| Crystal | Space group | Case | Method | Remark | Result |
|---|---|---|---|---|---|
| P-3m1 Pt2Al3(01-12) with a flat, clean surface | - | surface unit cell of area 151 Å² | r2SCAN | - | surface interlayer relaxation Δd_12/d_0 (negative for contraction) -2.2 % |
| first-order saddle point on the gas-phase protolysis pathway from Rh(CH2CHCH2)3 + HCOOH to Rh(CH2CHCH2)2(HCOO) + CH3CHCH2 | - | S = 0 pathway | ωB97X-D3(BJ) | - | H-C distance (forming bond) 1.47 angstrom; Mayer's bond order for the nascent hydrogen-carbon bond 0.37 |
| pre-reactive complex in the gas-phase insertion reaction of SiH(CH3)3 with SiHCl to give CH3Si(CH3)2SiH2Cl | - | spin multiplicity 1 | ωB97X-D3(BJ) | - | entropy relative to the separated reactants at 298 K and 1 bar -145.5 J/(mol K); Hirshfeld group charge Q of the atoms originating from the first reactant 0.19 e |
| CF4 on the dehydroxylated, siloxane-bridged α-quartz SiO2(0001) surface | - | intact molecule, surface coverage 0.70 nm^-2 | r2SCAN+rVV10 | - | substrate deformation energy E_def,sub 0.00 eV; deformation energy of the adsorbate 0.00 eV; interaction energy of the strained adsorbate and surface in the distortion/interaction analysis -0.21 eV; adsorption energy contribution from nonlocal vdW correlation -0.14 eV; adsorption ΔZPE 0.01 eV; harmonic wavenumber of the highest-frequency adsorbate mode 1236 cm^-1 |
| a-In-Zn-O (cation ratio In:Zn = 2:1) | - | O atom (bonded to 3 In and 1 Zn at 2.01 to 2.23 Å), defect-free, melt-quenched sample 1 | r2SCAN with semicore states | such values missed their lab check; a learned potential made the glass | ¹⁷O quadrupole coupling constant (C_Q) -2.88 MHz |
| wurtzite AlN co-doped with Mg (4.17% of cation sites) and Ge (4.17% of cation sites) | - | fully relaxed, single Al44Mg2Ge2N48 SQS, single domain | r2SCAN+rVV10 | this method missed its lab check | piezoelectric charge coefficient (d33) 5.1 pm/V; piezoelectric charge coefficient (d31) -2.1 pm/V; piezoelectric charge coefficient (d15) -2.7 pm/V; film piezoelectric modulus d33,f under substrate clamping, along c 3.95 pm/V |
| MoO2I2 on Mo(321) | - | - | r2SCAN+rVV10//rev-vdW-DF2 | the same calculation in rev-vdW-DF2 missed its lab check on binding energies | adsorption Gibbs free energy ΔG_ads(T, p) at T = 200 °C and p = 10 Pa, harmonic approximation -6.38 eV; adsorption Gibbs free energy ΔG_ads(T, p) at T = 300 °C and p = 10 Pa, harmonic approximation -6.09 eV; adsorption Gibbs free energy ΔG_ads(T, p) at T = 400 °C and p = 10 Pa, harmonic approximation -5.80 eV |
| amorphous HfO2 surface with an OH density of 6.7 nm⁻² | - | dichlorobis(cyclopentadienyl)hafnium adsorbed on a full inhibitor layer of bis(dimethylamino)dimethylsilane (bound by SiMe2(NMe2)2 + H* → SiC4H12N* + C2H7N; 1.7 per nm²), less one molecule per cell,, 1.19 nm² supercell | HSE06-D3(BJ)//r2SCAN+rVV10 | not checked against measurements; one patch of a glass that a learned potential made | adsorption energy of the intact molecule, negative when bound -1.61 eV |
| bare TiN(100) | - | reaction AlMe2(OiPr) → AlMe2* + OiPr* (AlMe2(OiPr) = isopropoxodimethylaluminium), 1.16 nm² cell, gas at 10 Pa | transition-state theory on rev-vdW-DF2//r2SCAN+rVV10 | this method missed its lab check on sticking probabilities; with estimated vibrations | log10(k/s⁻¹) from the adsorbed state at 250 °C -6.4 |
| the aqueous cleavage of the Ge-S bond of Ge(OH)3-SGeH3 (a cluster model of sulfur-passivated germanium) by water | - | 3 further explicit waters, in pure water, associative path | LC-ωPBE-D3(BJ)/SMD//B3LYP-D4 | this method missed its lab check | overall free-energy barrier ΔG‡ (25 °C, largest climb from the reactants or any earlier minimum) 93.7 kJ mol⁻¹; per-bond log10 TST rate (rate in s⁻¹) in water alone at T = 25 °C -3.6 |
| amorphous Al2O3 with 7.2 OH per nm² | - | Mo(CO)6 adsorbed on a full inhibitor layer of acetic acid (bound by AcOH + OH* → C2H3O2* + H2O; 5.4 per nm²), less one molecule per cell,, 1.11 nm² cell, gas at 10 Pa | transition-state theory on HSE06-D3(BJ)//r2SCAN+rVV10 | not checked against measurements; one patch of a glass that a learned potential made; the reference layer relaxed to a lower form; the slab has a lower form; with estimated vibrations | log10 of the equilibrium site occupancy (fraction of sites) by the intact molecule at 250 °C, neglecting reactions -6.2 |
| H_i defect in amorphous In-Ga-Zn oxide, cation ratio In:Ga:Zn = 1:3:2 | - | 168-atom cell, configuration 3 | HISS + transition-state theory with r2SCAN prefactors | a learned potential made the glass; the activation energy is too high, to judge by measurements; the highest saddle's energy is only estimated | activation energy for defect diffusion (charge +1, 100–400 °C) 1.80 eV; log10 D_0 (cm²/s), q = +1, 100–400 °C -1.3 |
| AlN(10-10) with each surface Al terminated by one F and each surface N by one H | - | etch step *AlF + *NH + HF(g) + HF(g) → *AlF-F + *NH-H + HF(g) (HF splitting its H-F bond over AlF and NH, with a second HF as the proton's relay), 0.93 nm² surface cell | rev-vdW-DF2//r2SCAN+rVV10 | not checked against measurements; a better way to the gas may need less | energy required to desorb the volatile reaction product 0.56 eV |
| reaction CH3CH2C* → CH3CHC* + H* on Si-terminated ZrSi2(021) (axes c < a < b) | - | - | rev-vdW-DF2 | - | length of the breaking C-H bond in the transition state 1.42 angstrom; transition-state imaginary-mode wavenumber with immobile slab atoms, sign dropped 859 cm^-1; Bader charge on the adsorbate in the transition state (net) -1.48 e; ΔZPE‡ (forward) -0.15 eV |
| Si(100) 2×1 with both atoms of every dimer bearing one H | - | etch step (*Si)SiCl3 → *SiCl + SiCl2(g) (SiCl2 leaving; once the site has reacted with 2 HCl), 1.18 nm² surface cell | ωB97M-V//r2SCAN+rVV10 with a CCSD(T) cluster correction | r2SCAN+rVV10 missed its lab check on desorption | net reaction energy after product desorption 1.89 eV; reaction energy of the product desorption step 0.37 eV |
| F on O's site in amorphous In-Ga-Zn oxide (In:Ga:Zn = 4:1:1) | - | at an O site originally bonded to Ga at 1.98 Å, In at 2.11 Å, In at 2.23 Å, In at 2.43 Å | HSE06 | a learned potential made the glass; not checked against measurements; one site in one model | reaction energy for filling the oxygen vacancy with ½F2 (charge state +2 → +1, Fermi level at the CBM, negative if favorable) -4.24 eV |
| Hf0.5Zr0.5O2:Ca,W (6.25 and 6.25 cat%, respectively) in the monoclinic P21/c phase | - | zero stress, one Hf14Zr14Ca2W2O64 special quasirandom structure (SQS) | LDA | not checked against measurements | one third of the trace of the optical dielectric tensor 5.26 |
| single gas-phase pair of neutral N and Sn atoms | - | lowest state found, referenced to the free atoms | scalar-relativistic r2SCAN | not checked against measurements | two-body interaction energy at 0.45 Å separation 991.3 eV; two-body interaction energy at 0.5 Å separation 734.6 eV; two-body interaction energy at 0.6 Å separation 410.9 eV; two-body interaction energy at 0.7 Å separation 240.1 eV; two-body interaction energy at 0.8 Å separation 146.0 eV; two-body interaction energy at 0.9 Å separation 91.46 eV |
| Co(iPr-dad)2 adsorbed on Si-terminated CoSi2(111) precovered with 4.0 I per nm² | - | 1.49 nm² cell, iPr-dad: 1,4-diisopropyl-1,4-diazabutadiene | RPBE//rev-vdW-DF2 | the same calculation in rev-vdW-DF2 missed its lab check on clean surfaces | adsorbate binding energy (negative = attractive) 0.78 eV; change in E_ads with respect to the pristine surface (positive = less strongly bound) 0.37 eV |
| surface reaction WO(OH)_ads + H_ads → WO_ads + H2O_ads on Si-terminated tetragonal WSi2(112) | - | - | rev-vdW-DF2 | this method missed its lab check; the saddle is only one stage's, and another may be higher; DFT didn't follow the whole path | ΔE‡ from the separately adsorbed reactants 1.77 eV |
| oxygen vacancy in amorphous mixed Ga–Zn oxide, metal ratio Ga:Zn = 5:1 | - | - | HSE06 | a learned potential made the glass; not checked against measurements; the RPA puts such levels lower in energy | spread (σ) between samples of the ε(+2/0) level, each charge at its own most stable site 0.15 eV |
| Br in place of one W atom 3.1 Å below the W(100) surface | - | - | rev-vdW-DF2 | - | vertical position of Br above the clean surface's outermost atoms -3.30 angstrom; off-center displacement of Br 0.23 angstrom; minimum Br–W interatomic distance 2.61 angstrom; net Bader charge of Br -0.56 e; Δr_max (host atoms) 0.08 angstrom |
| IGZO | #10 | N interstitial defect, Ga and Zn ordered in rows, charge +2, spin 1/2, about Cs symmetry, nucleus: In with 6 O at 2.11 to 2.23 Å, 4.46 Å from the atom with the most spin, mean of 2 alike | DD-PBE0 on HSE06 geometries | - | Voronoi atomic spin population ρ 0.000 electrons |
| [Cu(H2O)6]²⁺ in aqueous solution | - | octahedral, S = 1/2 | B3LYP-D4/C-PCM with no outer waters | - | largest harmonic wavenumber 3841 cm^-1 |